Simulation summary

| Crystal | Space group | Case | Functional | Remark | Result |
|---|---|---|---|---|---|
| Mo | #229 | bound vacancy–phosphorus pair, P coordinated by 14 Mo | r2SCAN+rVV10 on rescaled r2SCAN geometries | not checked against measurements | interstitial P–vacancy binding energy without zero-point correction (positive = attractive) 7.19 eV; trapping energy of interstitial phosphorus at the vacancy (positive if trapping is favourable, including r2SCAN zero-point energy) 7.24 eV |
| amorphous HfO₂ with 6.7 OH/nm² | - | (cyclopentadienyl)tris(dimethylamido)hafnium adsorbed on a full inhibitor layer of HCOOH (bound by HCOOH + OH* → CHO2* + H2O; 6.7 per nm²), 1.19 nm² surface unit cell | transition-state theory on ωB97M-V//r2SCAN+rVV10 | not checked against measurements; one patch of a glass that a learned potential made; with estimated vibrations | molecular desorption activation energy from the local Arrhenius slope at 250 °C 1.06 eV; log10(k_des/s⁻¹) for molecular desorption at 150 °C 6.4; log10(k_des/s⁻¹) for molecular desorption at 250 °C 8.9; log10(k_des/s⁻¹) for molecular desorption at 350 °C 10.5 |
| ZrHfO₄ | #7 | hydrogen-carbon pair (Hᵢ–C_{O}), polar orthorhombic phase, Hf and Zr in alternate (001) planes, charge +1, at a 3-fold site of O, C1 symmetry, local vibrational mode: the highest of 4, mainly a stretch of C-H | HSE06 at r2SCAN's lattice | the structure may be metastable in r2SCAN | harmonic vibrational wavenumber 3080 cm⁻¹ |
| reaction Co(iPr-dad)2* → Co(iPr-dad)* + iPr-dad* on Si-terminated CoSi2(111) | - | iPr-dad: 1,4-diisopropyl-1,4-diazabutadiene | r2SCAN+rVV10//rev-vdW-DF2 | this method puts whole depositions too far uphill | reaction energy at infinite separation of the adsorbed species -3.72 eV |
| amorphous In-Ga-Zn oxide (In:Ga:Zn = 4:2:3) | - | In atom (bonded to 6 O at 2.04 to 2.29 Å), defect-free, quenched sample 4 | LAK on r2SCAN geometries | such values missed their lab check, which had only other elements; a learned potential made the glass | ¹¹⁵In quadrupolar coupling constant C_Q -277 MHz |
| Ta | #229 | pure shear stress on the (112) plane in the [111̄] direction | r²SCAN | - | deformation energy (1.4% strain in shear) 0.6 meV atom⁻¹; deformation energy (3.5% strain in shear) 4.0 meV atom⁻¹; deformation energy (7% strain in shear) 16.3 meV atom⁻¹; deformation energy (8.8% strain in shear) 25.0 meV atom⁻¹; deformation energy (9.6% strain in shear) 29.7 meV atom⁻¹; deformation energy (10.5% strain in shear) 34.4 meV atom⁻¹ |
| polar o-Hf₀.₅Zr₀.₅O₂ with 25% of the cations replaced by Ti | - | zero external stress, one special quasi-random Hf₁₂Zr₁₂Ti₈O₆₄ cell, domain-wall-free switching with interchange of the spacer and polar layers | DFT-LDA | not checked against measurements | ΔE(reversed − initial), same dopant site occupancy -1.9 meV per formula unit; Psp (half the switching charge along c) 58.4 μC cm⁻² |
| CH₂C(CH₂)O(ads) on Ru(101̄5) | - | - | optB88-vdW//rev-vdW-DF2 | the same calculation in rev-vdW-DF2 missed its lab check | E_form (ref. CH₄(g), H₂O(g), H₂(g)) 1.53 eV |
| gaseous SnCl2I | - | name: dichloroiodotin | ωB97X-D3(BJ) | - | Sn partial atomic charge (Hirshfeld) 0.43 e; Hirshfeld net atomic charge on each chlorine -0.19 e; I partial atomic charge (Hirshfeld) -0.06 e; Hirshfeld spin population ρ_spin(Sn) 0.53; Hirshfeld spin density on each chlorine atom 0.12; Hirshfeld spin population ρ_spin(I) 0.23 |
| Si(NMe2)4 adsorbed on bare Cu(111) | - | coverage 1.14 per nm², intact | r2SCAN+rVV10 | - | deformation energy of the substrate 0.00 eV; adsorbate deformation energy 0.08 eV; interaction energy of the deformed adsorbate and surface -1.05 eV; dispersion component of the adsorption energy from the nonlocal correlation functional -0.72 eV |
| bare Ir(111) | - | C atom (bonded to 2 H and C, and to Ir of the surface; one of 2 alike) of intact adsorbed C2H4, coverage 0.98 per nm² | RPBE ΔSCF on r2SCAN+rVV10 geometries | - | C 1s core-level binding energy relative to EF (calibrated against one experimental peak) 283.06 eV |
| gas-phase ion-pair dissociation e⁻ + NHCl → NH⁺ + Cl⁻ + e⁻ | - | - | PBE0-D3(BJ)//ωB97X-D3(BJ) | not checked against measurements; a ground state's spin is unsure | Eth (thermochemical, 0 K) 12.93 eV |
| gas-phase dissociation SnHEt2 → SnHEt + C2H5 | - | - | ωB97M-V//ωB97X-D3(BJ) | not checked against measurements | bond dissociation energy (BDE) at 0 K 1.53 eV |
| Cu native-oxide surrogate, Cu₂O(100) with 5.6 bridging OH per square nanometer | - | reaction [C5H7O2]* + MoCl5 → Cl* + [C5H7O2]MoCl4* at a full inhibitor layer of acetylacetone (enol) (bound by Hacac + OH* → C5H7O2* + H2O; 2.8 per nm²), less one molecule per cell,, 1.43 nm² supercell, gas pressure 10 Pa | transition-state theory on optB88-vdW//r2SCAN+rVV10 | not checked against measurements; its electronic state is in doubt; with estimated vibrations | log10 of the rate constant from the adsorbed state in s⁻¹ at 400 °C 2.1 |
| amorphous TiO₂ with 4.1 OH/nm² | - | reaction [C4H9S]* + Ru(tmm)(CO)3 → [C4H9S]Ru(tmm)(CO)2* + CO (Ru(tmm)(CO)3 = tricarbonyl(trimethylenemethane)ruthenium) at a full inhibitor layer of butanethiol (bound by BuSH + OH* → C4H9S* + H2O; 2.7 per nm²), less one molecule per cell,, 1.46 nm² supercell, gas pressure 10 Pa | transition-state theory on optB88-vdW//r2SCAN+rVV10 | not checked against measurements; one patch of a glass that a learned potential made; with estimated vibrations | Arrhenius-form activation energy for release of the gaseous product from the surface at 250 °C 0.23 eV; log10 k_des (k_des in s⁻¹) for the gaseous product at 250 °C 12.1 |
| clean MgO(100) surface with an adsorbed Au_5 cluster | - | most stable flat-lying geometry | r2SCAN+rVV10 | the flat form isn't level | shortest Au-Au internuclear distance in the cluster 2.60 Å; nearest-neighbor distance to a surface O atom 2.34 Å; Bader net charge on the supported cluster (positive = electron-deficient) -0.60 e; net spin magnetisation of the cluster by Hirshfeld partitioning 0.8 μ_B; binding energy of the cluster to the surface, relative to the free cluster in the same frozen geometry (positive if bound) 2.69 eV |